Ba3Zr2TaO9 (P-3m1), neutral Zr-on-Ba antisite (site 2 of 2), 30-atom cell; PBEsol; mean density of states in a window of roughly ±0.4 eV centred on EF: 0.270 states/eV per atom
orthorhombic RhIn₅ (Pmma, no. 51), Zn dopant on an In site (site 1 of 4), 1 in 20; r2SCAN+SOC; mean density of states in a window of roughly ±0.4 eV centred on EF: 0.349 states/eV per atom
tetragonal Ca₆AuAg (I4/mmm, no. 139), neutral missing Ca atom (13-fold site), 32-atom cell; r2SCAN+SOC; mean density of states in a window of roughly ±0.4 eV centred on EF: 0.841 states/eV per atom
cubic Yb₄Rh₇Ge₆ (Im3̄m, no. 229), Cu dopant on a Rh site (4-fold site), 1 in 14; PBEsol (remark: doubtful); mean density of states in a window of roughly ±0.4 eV centred on EF: 3.200 states/eV per atom; total spin magnetic moment of the cell: 1.43 μ_B
monoclinic La₄PtAu₂Pb (Cm, no. 8); PBEsol; mean density of states in a window of roughly ±0.4 eV centred on EF: 0.849 states/eV per atom; excess enthalpy over a mechanical mixture of Pmm2 La₄Au₃Pb and Pmm2 La₄Pt₃Pb: 1.421 meV per atom
cubic VWMoRu (F4̄3m, no. 216), neutral Mo on the W site, 32-atom cell; HSE06; mean density of states in a window of roughly ±0.4 eV centred on EF: 0.742 states/eV per atom
trigonal Sr₃FeCu₂O₉ (P3̄, no. 147), neutral missing Sr atom (site 2 of 2), 45-atom cell; r2SCAN; mean density of states in a window of roughly ±0.4 eV centred on EF: 0.488 states/eV per atom; spin polarization near the Fermi level: -54.59 %; total spin magnetic moment of the cell: 14.34 μ_B; largest on-site spin moment: 2.396 μ_B
monoclinic TaSi₇C₈ (Cm, no. 8); PBEsol; mean density of states in a window of roughly ±0.4 eV centred on EF: 0.168 states/eV per atom